Computed values

Q: What does r2SCAN give for As on N's site next to a vacancy of N in wurtzite GaN (P63mc) (charge +3)?
A: The net Bader charge of one gallium atom located 1.7 Å from the centre of the defect is 1.23 e, the net Bader charge of one gallium atom located 2.5 Å from the centre of the defect is 1.47 e, the mean QTAIM charge q(Ga) of 2 atoms 2.8 Å from the centre of the defect is 1.50 e, the net Bader charge of one nitrogen atom located 2.9 Å from the centre of the defect is -1.58 e, the mean QTAIM charge q(Ga) of 2 atoms 3.4 Å from the centre of the defect is 1.44 e and the mean QTAIM charge q(N) of 2 atoms 3.5 Å from the centre of the defect is -1.58 e.